Relaxed structures from a DFT study of interstitial F at the Ga core of the perfect 60° dislocation in GaAs (F-43m)

They can include metastable forms and reference structures, such as a clean host or a free molecule. Learned potentials proposed many of the starting structures, and made any amorphous part.

The defect in the dipole's cell (As288FGa288, charge -1), relaxed in r2SCAN:
577
Lattice="18.9511 -19.7375 -0.8986 22.6495 19.7375 0.508 0 0 16.0337" pbc="T T T"
As 24.819 -0.428 -0.216
As 23.008 -3.71 0.015
Ga 18.332 -2.882 0
Ga 25.312 -2.865 0.02
F 30.349 0.138 0.022
Ga 23.176 -6.172 0.142
As 16.097 -3.758 0.085
As 20.651 -16.86 0.205
Ga 23.029 -16.025 0.203
As 23.191 -13.558 0.234
As 25.607 -10.272 0.231
Ga 20.924 -9.455 0.221
As 20.87 -6.995 0.163
As 27.957 -6.912 0.209
Ga 16.264 -6.199 0.222
As 30.329 -3.403 0.19
Ga 16.118 -16.043 0.259
As 16.275 -13.587 0.321
Ga 25.555 -12.763 0.251
Ga 18.577 -12.745 0.262
As 18.621 -10.289 0.264
Ga 27.953 -9.429 0.271
Ga 30.294 -5.954 0.276
Ga 14.065 -9.488 0.383
As 14.009 -7.065 0.388
Ga 11.645 -3.023 0.414
As 11.139 -0.648 0.384
As 11.782 -10.297 0.508
Ga 32.89 -2.694 0.467
Ga 9.473 -6.374 0.618
As 33.54 -0.289 0.638
As 7.161 -7.054 0.723
As 9.471 -3.991 0.741
As 40.447 -0.438 0.655
Ga 35.926 0.428 0.661
As 36.462 2.858 0.825
Ga 5.173 -2.858 0.872
Ga 1.211 0.441 1.042
Ga 32.12 3.938 1.005
Ga 34.437 7.032 0.954
As 5.715 -0.441 1.069
Ga 8.139 0.33 1.065
As 8.825 2.744 1.137
As 32.129 6.336 1.052
As 29.865 3.158 1.218
Ga 29.811 10.275 1.164
Ga 11.358 3.453 1.266
As 11.315 6.006 1.251
Ga 13.65 6.929 1.329
Ga 27.555 7.081 1.258
As 13.655 9.451 1.276
As 27.516 9.5 1.266
Ga 16.001 10.276 1.348
As 16.063 12.762 1.348
Ga 25.331 13.588 1.339
Ga 25.444 3.732 1.431
As 18.404 6.151 1.412
As 25.309 6.182 1.366
Ga 20.711 6.98 1.41
As 20.668 9.442 1.378
Ga 22.974 10.279 1.354
As 23.028 12.736 1.377
Ga 18.424 13.558 1.391
As 18.626 16.021 1.448
As 25.506 16.04 1.415
As 14.444 -0.546 1.545
As 16.25 2.835 1.467
As 23.204 2.858 1.522
Ga 18.553 3.685 1.499
Ga 21.001 16.864 1.458
Ga 16.672 0.385 1.672
Ga 23.613 0.417 1.746
As 21.355 -0.442 1.759
Ga 30.235 0.829 1.815
As 28.157 -0.342 1.895
As 19.514 -3.72 2.027
Ga 21.789 -2.883 1.989
As 26.593 -3.657 2.067
Ga 14.931 -2.932 2.072
Ga 28.925 -2.722 2.118
As 17.203 -16.885 2.25
Ga 19.537 -16.025 2.216
Ga 22.038 -12.736 2.238
As 22.09 -10.271 2.228
Ga 24.42 -9.453 2.224
As 17.417 -7.019 2.226
As 24.382 -6.979 2.162
Ga 19.694 -6.174 2.159
Ga 26.707 -6.131 2.187
As 19.709 -13.567 2.259
Ga 15.174 -12.739 2.339
As 29.118 -10.312 2.294
Ga 17.479 -9.466 2.273
As 31.472 -6.874 2.304
As 15.195 -10.303 2.371
Ga 12.868 -6.271 2.41
Ga 33.851 -6.108 2.443
As 12.749 -3.858 2.397
Ga 10.635 -9.529 2.535
As 34.013 -3.625 2.482
As 10.612 -7.129 2.595
Ga 36.451 -2.858 2.556
As 36.987 -0.432 2.662
Ga 39.362 0.417 2.664
Ga 32.494 0.702 2.681
Ga 6.074 -6.211 2.752
Ga 8.463 -3.097 2.788
Ga 35.443 3.771 2.847
As 6.161 -3.779 2.851
As 35.534 6.198 2.936
As 2.283 -0.416 3.04
As 33.16 3.05 2.972
As 9.053 -0.73 3.091
Ga 4.658 0.436 3.072
As 5.209 2.864 3.103
Ga 7.656 3.622 3.135
Ga 30.99 7.1 3.082
As 30.963 9.506 3.143
Ga 28.745 3.923 3.216
As 7.761 6.114 3.161
Ga 10.14 6.896 3.234
As 12.667 2.706 3.309
As 28.701 6.328 3.254
Ga 12.486 10.333 3.258
Ga 26.391 10.307 3.286
As 26.424 12.743 3.328
Ga 13.146 0.234 3.427
Ga 14.987 3.638 3.427
As 14.877 6.125 3.357
As 21.879 6.158 3.422
Ga 17.206 6.967 3.401
Ga 24.16 7.003 3.371
As 17.179 9.444 3.361
As 24.111 9.454 3.352
Ga 19.509 10.263 3.381
As 19.572 12.728 3.393
Ga 21.902 13.563 3.391
Ga 24.437 16.889 3.435
As 19.761 2.856 3.531
As 26.579 2.926 3.46
Ga 22.036 3.701 3.509
As 22.102 16.021 3.452
As 17.892 -0.448 3.725
Ga 20.153 0.409 3.722
As 24.769 -0.432 3.822
Ga 26.973 0.508 3.803
As 23.007 -3.711 4.025
Ga 18.332 -2.882 4.009
Ga 25.312 -2.864 4.027
As 16.097 -3.758 4.094
As 20.649 -16.86 4.212
Ga 23.028 -16.025 4.211
As 23.191 -13.558 4.242
As 25.607 -10.272 4.239
Ga 20.924 -9.455 4.229
As 20.869 -6.995 4.172
As 27.956 -6.914 4.214
Ga 16.264 -6.199 4.231
Ga 23.175 -6.173 4.151
As 30.329 -3.42 4.189
Ga 16.118 -16.043 4.266
As 16.273 -13.587 4.329
Ga 25.555 -12.763 4.259
Ga 18.576 -12.745 4.27
As 18.62 -10.289 4.273
Ga 27.953 -9.431 4.279
Ga 30.297 -5.972 4.277
Ga 14.065 -9.487 4.391
As 14.009 -7.064 4.396
Ga 11.645 -3.024 4.422
As 11.14 -0.649 4.392
As 11.782 -10.296 4.516
Ga 32.878 -2.724 4.481
Ga 9.473 -6.374 4.627
As 7.161 -7.055 4.731
As 40.441 -0.438 4.658
As 33.488 -0.301 4.661
Ga 35.903 0.439 4.665
As 9.471 -3.991 4.75
As 36.457 2.863 4.832
Ga 5.175 -2.858 4.88
Ga 1.208 0.441 5.048
Ga 32.135 3.958 5.004
Ga 34.439 7.034 4.962
As 5.72 -0.442 5.076
Ga 8.143 0.329 5.072
As 8.826 2.744 5.145
As 32.127 6.349 5.065
As 29.889 3.132 5.193
Ga 29.813 10.273 5.171
Ga 11.358 3.453 5.274
As 11.315 6.005 5.259
Ga 13.651 6.929 5.336
Ga 27.554 7.084 5.273
As 13.656 9.451 5.282
As 27.516 9.503 5.279
Ga 25.332 13.587 5.348
Ga 25.435 3.75 5.45
As 18.403 6.15 5.42
As 25.305 6.194 5.38
Ga 20.71 6.98 5.42
As 20.669 9.441 5.386
Ga 16.001 10.276 5.354
Ga 22.973 10.278 5.363
As 23.029 12.735 5.385
As 16.063 12.764 5.351
Ga 18.425 13.558 5.398
As 25.508 16.039 5.423
As 16.249 2.834 5.476
As 23.2 2.863 5.536
Ga 18.552 3.685 5.509
As 18.625 16.021 5.452
Ga 21 16.863 5.465
As 14.442 -0.546 5.554
Ga 16.67 0.385 5.681
As 21.338 -0.443 5.779
As 28.258 -0.35 5.817
Ga 23.588 0.421 5.777
As 19.514 -3.72 6.036
Ga 21.789 -2.883 6
As 26.601 -3.65 6.075
Ga 14.93 -2.933 6.081
Ga 28.949 -2.761 6.131
Ga 30.26 0.91 6.054
Ga 19.537 -16.025 6.224
Ga 22.039 -12.734 6.246
As 22.092 -10.269 6.236
Ga 24.422 -9.45 6.233
As 17.417 -7.018 6.235
As 24.387 -6.975 6.17
Ga 19.694 -6.174 6.168
Ga 26.715 -6.129 6.195
As 17.201 -16.885 6.257
As 19.709 -13.566 6.266
Ga 15.176 -12.737 6.349
As 29.118 -10.313 6.302
Ga 17.479 -9.465 6.282
As 31.475 -6.879 6.311
As 15.196 -10.301 6.38
Ga 12.868 -6.271 6.418
As 12.749 -3.858 6.406
Ga 10.636 -9.529 6.544
Ga 33.855 -6.116 6.45
As 34.018 -3.633 6.491
As 10.611 -7.129 6.604
Ga 36.455 -2.861 6.561
As 36.976 -0.431 6.659
Ga 39.36 0.418 6.666
Ga 32.575 0.718 6.731
Ga 6.074 -6.212 6.76
Ga 8.462 -3.098 6.797
As 6.161 -3.78 6.86
Ga 35.457 3.779 6.859
As 35.536 6.204 6.946
As 2.291 -0.417 7.04
As 33.167 3.076 6.98
As 9.052 -0.73 7.1
Ga 4.663 0.436 7.076
As 5.212 2.865 7.11
Ga 7.657 3.622 7.143
Ga 30.994 7.104 7.097
Ga 28.763 3.904 7.222
As 7.762 6.114 7.169
Ga 10.14 6.895 7.242
As 30.962 9.508 7.154
As 12.666 2.705 7.318
As 28.711 6.313 7.257
Ga 12.487 10.328 7.266
Ga 26.391 10.307 7.298
As 26.424 12.743 7.339
Ga 13.144 0.234 7.436
Ga 14.985 3.637 7.436
As 14.876 6.124 7.365
As 21.877 6.16 7.433
Ga 17.205 6.965 7.409
Ga 24.157 7.008 7.386
As 17.179 9.442 7.366
As 24.109 9.457 7.364
Ga 19.509 10.261 7.388
As 19.574 12.725 7.398
Ga 21.903 13.561 7.398
Ga 24.439 16.889 7.44
As 19.759 2.858 7.543
As 26.594 2.917 7.458
Ga 22.034 3.703 7.522
As 22.106 16.019 7.455
As 17.885 -0.448 7.737
Ga 20.142 0.41 7.739
As 24.82 -0.428 7.81
Ga 27.045 0.502 7.772
As 23.014 -3.706 8.033
Ga 18.331 -2.882 8.018
Ga 25.321 -2.865 8.039
As 16.096 -3.758 8.103
As 20.654 -16.858 8.217
Ga 23.031 -16.024 8.217
As 23.193 -13.557 8.249
As 25.608 -10.272 8.247
Ga 20.926 -9.453 8.238
As 20.872 -6.992 8.18
As 27.958 -6.914 8.224
Ga 16.264 -6.199 8.239
Ga 23.179 -6.169 8.159
As 30.339 -3.429 8.206
Ga 16.122 -16.04 8.277
As 16.274 -13.585 8.338
Ga 25.556 -12.763 8.267
Ga 18.578 -12.744 8.279
As 18.622 -10.288 8.281
Ga 27.954 -9.432 8.287
Ga 30.302 -5.983 8.287
Ga 14.065 -9.488 8.4
As 14.009 -7.065 8.405
Ga 11.645 -3.024 8.431
As 11.139 -0.649 8.401
As 11.781 -10.297 8.526
Ga 32.887 -2.735 8.491
Ga 9.473 -6.375 8.636
As 40.463 -0.442 8.646
As 7.16 -7.055 8.74
As 33.517 -0.314 8.697
Ga 35.932 0.441 8.681
As 9.47 -3.992 8.759
As 36.459 2.868 8.847
Ga 5.173 -2.858 8.889
Ga 1.223 0.442 9.046
Ga 32.135 3.953 9.026
Ga 34.439 7.032 8.974
As 5.717 -0.441 9.085
Ga 8.14 0.329 9.082
As 32.127 6.346 9.078
As 8.825 2.744 9.153
As 29.899 3.104 9.212
Ga 29.812 10.273 9.181
Ga 11.357 3.452 9.283
As 11.315 6.005 9.268
Ga 13.65 6.927 9.345
Ga 27.561 7.068 9.281
As 13.656 9.448 9.291
As 27.519 9.491 9.285
As 18.401 6.152 9.43
As 25.31 6.185 9.385
Ga 20.708 6.981 9.43
As 20.667 9.443 9.396
Ga 16.003 10.269 9.361
Ga 22.972 10.28 9.374
As 23.027 12.737 9.395
As 16.067 12.754 9.356
Ga 18.428 13.553 9.403
Ga 25.33 13.591 9.357
As 25.506 16.042 9.432
As 16.247 2.835 9.486
As 23.21 2.86 9.54
Ga 18.55 3.686 9.519
Ga 25.45 3.738 9.461
As 18.635 16.015 9.452
Ga 21.009 16.861 9.468
As 14.439 -0.546 9.564
Ga 16.666 0.385 9.693
As 21.357 -0.44 9.777
As 28.279 -0.354 9.82
Ga 23.615 0.419 9.771
As 19.516 -3.718 10.043
Ga 21.791 -2.881 10.008
As 26.606 -3.652 10.087
Ga 14.929 -2.933 10.089
Ga 28.957 -2.764 10.147
Ga 30.289 0.89 10.117
Ga 19.545 -16.022 10.23
As 22.094 -10.267 10.244
Ga 24.424 -9.45 10.241
As 17.418 -7.017 10.243
As 24.389 -6.974 10.179
Ga 19.695 -6.173 10.176
Ga 26.717 -6.13 10.206
As 17.214 -16.881 10.263
As 19.714 -13.564 10.274
Ga 22.042 -12.733 10.254
As 29.118 -10.314 10.311
Ga 17.48 -9.464 10.291
As 31.476 -6.882 10.323
Ga 15.178 -12.736 10.359
As 15.197 -10.301 10.389
Ga 12.867 -6.272 10.427
As 12.748 -3.858 10.414
Ga 33.86 -6.13 10.454
As 34.037 -3.653 10.487
Ga 10.635 -9.53 10.554
As 10.611 -7.13 10.612
Ga 36.475 -2.868 10.564
As 37.052 -0.445 10.637
Ga 39.408 0.418 10.657
Ga 6.073 -6.211 10.769
Ga 8.461 -3.098 10.805
Ga 32.621 0.716 10.766
As 6.159 -3.779 10.868
Ga 35.456 3.781 10.876
As 33.165 3.083 11.006
As 35.537 6.205 10.958
As 9.05 -0.73 11.109
As 2.283 -0.414 11.052
Ga 4.658 0.436 11.087
As 5.21 2.865 11.119
Ga 30.99 7.105 11.109
Ga 7.656 3.622 11.152
As 7.761 6.114 11.177
As 30.961 9.508 11.162
As 12.665 2.706 11.327
Ga 28.784 3.879 11.273
As 28.715 6.295 11.264
Ga 10.139 6.895 11.251
Ga 12.487 10.326 11.275
Ga 26.391 10.307 11.301
As 26.423 12.743 11.344
Ga 13.142 0.234 11.445
Ga 14.985 3.638 11.445
As 14.875 6.125 11.375
As 21.88 6.158 11.439
Ga 17.204 6.967 11.419
Ga 24.161 7.001 11.393
As 17.178 9.444 11.378
As 24.111 9.453 11.37
Ga 19.507 10.263 11.398
As 19.572 12.728 11.409
Ga 21.901 13.564 11.408
As 19.763 2.857 11.548
As 26.602 2.905 11.467
Ga 22.04 3.7 11.528
As 22.103 16.022 11.467
Ga 24.437 16.892 11.451
As 17.893 -0.447 11.742
Ga 20.153 0.409 11.74
As 24.819 -0.433 11.811
Ga 27.048 0.485 11.781
As 23.012 -3.709 12.04
Ga 18.332 -2.882 12.025
Ga 25.32 -2.869 12.05
As 16.097 -3.758 12.111
As 20.653 -16.858 12.228
Ga 23.03 -16.025 12.227
Ga 20.926 -9.453 12.246
As 20.872 -6.993 12.188
As 27.96 -6.912 12.234
Ga 16.264 -6.199 12.247
Ga 23.178 -6.171 12.168
As 30.349 -3.421 12.218
Ga 16.132 -16.037 12.283
As 16.28 -13.583 12.346
As 23.192 -13.557 12.258
Ga 25.556 -12.762 12.276
Ga 18.582 -12.742 12.286
As 18.623 -10.287 12.289
As 25.608 -10.271 12.256
Ga 27.955 -9.431 12.296
Ga 30.305 -5.975 12.298
Ga 14.063 -9.489 12.409
As 14.009 -7.066 12.413
Ga 11.644 -3.024 12.439
As 11.137 -0.649 12.411
As 11.78 -10.3 12.534
Ga 32.923 -2.756 12.488
Ga 9.472 -6.375 12.644
As 33.693 -0.374 12.62
As 7.16 -7.055 12.749
As 40.452 -0.436 12.671
Ga 36.041 0.43 12.655
As 9.47 -3.992 12.767
Ga 5.172 -2.857 12.898
As 36.478 2.868 12.851
Ga 32.09 3.946 13.046
Ga 34.432 7.028 12.985
As 5.714 -0.441 13.094
Ga 8.138 0.33 13.09
Ga 1.215 0.442 13.063
As 32.12 6.341 13.088
As 8.824 2.744 13.162
Ga 29.811 10.273 13.19
As 29.877 3.049 13.266
Ga 11.357 3.453 13.292
As 11.314 6.005 13.277
Ga 27.559 7.074 13.28
As 13.655 9.451 13.303
As 27.517 9.495 13.287
As 18.403 6.152 13.438
As 25.312 6.178 13.391
Ga 13.65 6.929 13.355
Ga 20.71 6.98 13.437
As 20.668 9.442 13.403
Ga 16.001 10.273 13.373
Ga 22.973 10.279 13.38
As 23.027 12.737 13.403
As 16.063 12.759 13.371
Ga 18.425 13.556 13.415
Ga 25.33 13.589 13.364
As 25.505 16.042 13.44
As 16.249 2.835 13.493
As 23.211 2.857 13.546
Ga 18.553 3.685 13.525
Ga 25.455 3.727 13.47
As 18.631 16.019 13.47
Ga 21.005 16.866 13.481
As 14.443 -0.546 13.571
Ga 16.671 0.385 13.698
As 21.357 -0.442 13.783
As 28.267 -0.359 13.809
Ga 23.617 0.416 13.776
Ga 21.791 -2.882 14.015
As 19.515 -3.719 14.051
As 26.597 -3.662 14.095
Ga 14.93 -2.932 14.097
Ga 28.936 -2.75 14.144
Ga 30.393 0.729 14.073
Ga 19.541 -16.024 14.242
Ga 24.421 -9.453 14.25
As 24.384 -6.98 14.187
Ga 19.695 -6.173 14.184
Ga 26.71 -6.135 14.215
As 17.209 -16.884 14.276
As 19.711 -13.566 14.284
Ga 22.04 -12.735 14.264
As 22.091 -10.27 14.253
As 29.118 -10.312 14.32
Ga 17.481 -9.463 14.299
As 17.418 -7.017 14.251
As 31.472 -6.873 14.338
Ga 15.181 -12.734 14.365
As 15.198 -10.299 14.397
Ga 12.868 -6.271 14.435
As 12.749 -3.858 14.422
Ga 33.854 -6.119 14.471
As 34.026 -3.639 14.52
Ga 10.635 -9.528 14.561
As 10.612 -7.129 14.62
Ga 36.464 -2.86 14.579
Ga 32.739 0.68 14.587
As 37.019 -0.437 14.689
Ga 39.383 0.417 14.688
Ga 6.073 -6.211 14.777
Ga 8.462 -3.098 14.814
As 6.16 -3.779 14.876
Ga 35.456 3.782 14.878
As 33.176 3.062 14.988
As 35.543 6.205 14.963
As 9.051 -0.73 15.117
As 2.281 -0.415 15.065
Ga 4.657 0.436 15.097
As 5.209 2.865 15.129
Ga 30.984 7.105 15.116
Ga 7.656 3.622 15.161
Ga 28.761 3.911 15.249
As 7.761 6.114 15.186
As 30.962 9.51 15.171
As 12.667 2.706 15.334
As 28.702 6.319 15.271
Ga 10.139 6.896 15.259
Ga 12.485 10.333 15.286
Ga 26.391 10.305 15.308
As 14.876 6.125 15.383
As 21.881 6.157 15.446
Ga 17.205 6.967 15.427
Ga 24.162 7.001 15.397
As 17.178 9.445 15.387
As 24.111 9.453 15.376
Ga 19.508 10.263 15.407
As 19.571 12.729 15.418
As 26.424 12.742 15.352
Ga 21.901 13.564 15.416
Ga 13.145 0.234 15.453
As 26.6 2.895 15.479
Ga 14.986 3.638 15.453
Ga 22.039 3.699 15.532
As 22.101 16.023 15.478
Ga 24.436 16.891 15.46
As 19.763 2.856 15.555
As 17.894 -0.447 15.749
Ga 20.154 0.408 15.746
Ga 27.063 0.466 15.794
